Computed values

SOGGA predicts that Sn_In in Ca8PtIn2 (P-1) (1 of 6 replaced) (remark: doubtful: it includes the strain energy of another functional's geometry) has a substitution energy E_sub of -0.85 eV. r2SCAN gives Pb_Al (next to 5 Al, 4 Co and 1 Sc) in ScCo4Al8 (Immm) (1 of 16 replaced) a substitution energy E_sub of 2.02 eV. r2SCAN gives Na_Cr in TiCr2 (Fd-3m) (1 of 16 replaced) a substitution energy E_sub of 5.32 eV. r2SCAN predicts that K_Ba (site 1 of 2) in Ba3ScRu2O9 (P-3m1) (1 of 6 replaced) (remark: doubtful: it includes the strain energy of another functional's geometry) has a substitution energy E_sub of 2.91 eV. PBEsol predicts that Zn substituting for Mn in theta-MnN (I4/mmm) (1 in 16) has a substitution energy E_sub of 1.32 eV. HSE06 gives Ni substituting for Ag in CaAgZnSi2 (I-4m2) (1 in 5) a substitution energy E_sub of -0.89 eV. HSE06 predicts that Tl_Al (4-fold site) in Sr2Ag4ZnAl3 (P-4m2) (1 of 12 replaced) has a substitution energy E_sub of 0.12 eV. r²SCAN+SOC gives Nb_Mo (site 3 of 5) in TaWMo14 (P4/mmm) (1 of 28 replaced) (remark: doubtful: it includes the strain energy of another functional's geometry) a substitution energy E_sub of -0.40 eV. PBEsol+D3 predicts that Cl substituting for F (site 6 of 6) in ZnAs2F12 (P-1) (1 in 36) (remark: doubtful: it includes the strain energy of another functional's geometry) has a substitution energy E_sub of 1.94 eV. r²SCAN+D3(BJ) gives Si substituting for In in InGaAlSb3 (P2) (1 in 4) (remark: doubtful) a substitution energy E_sub of 1.47 eV. r²SCAN+D3(BJ) predicts that Cu_Pd (site 1 of 5) in MgVPd14 (P4/mmm) (1 of 28 replaced) (remark: doubtful: it includes the strain energy of another functional's geometry) has a substitution energy E_sub of 0.04 eV. LDA gives Al_Si (site 2 of 4) in SnSi2 (P2/m) (1 of 16 replaced) (remark: doubtful: it includes the strain energy of another functional's geometry) a substitution energy E_sub of -0.03 eV.